Computed values

At the DFT-r2SCAN level, Ba2CuO3 (Immm) (uniaxial [010] strain of +1.2%) shows a DOS within ~0.2 eV of EF of 0.116 states/eV per atom, an elastic strain energy of 0.783 meV/atom and a uniaxial stress (tension positive) of 1.402 GPa.

According to DFT-r2SCAN, Ta6V2Au (Immm) has an atomic volume of 16.9 Å³/atom.

According to DFT-PBEsol, VIn3O6 (R3) (FM state) has a degree of spin polarisation around EF of 93.67 % and a largest on-site spin moment of 1.694 Bohr magnetons.

At the TASK level, BaRhO6I (P312) shows an effective mass of electrons of 1.38 m_0.